Within ωB97M-V//ωB97X-D3(BJ), gaseous Al(iPr)Cl (name: chloro(isopropyl)aluminium) is found to have an adiabatic ionization energy (AIE) of 6.66 eV.

gaseous SnMe2(dmae) (name: (2-dimethylaminoethoxo)dimethyltin) was studied in ωB97M-V//ωB97X-D3(BJ) (remark: not checked against measurements), where its adiabatic ionization energy (AIE) equals 4.94 eV.

Within r2SCAN-D4//ωB97X-D3(BJ), gaseous CF2=CH (name: 2,2-difluorovinyl radical) (remark: a ground state's spin is unsure) is found to have an adiabatic ionization energy (AIE) of 10.04 eV.

gaseous CoCp(CO)(N2) (name: carbonyl(cyclopentadienyl)(dinitrogen)cobalt) was studied in PBE0-D3(BJ)//ωB97X-D3(BJ) (remark: not checked against measurements; the double hybrid and the other functionals disagree; a ground state's spin is unsure), where its adiabatic ionization energy (AIE) equals 6.69 eV and its EA (vertical) equals 0.26 eV.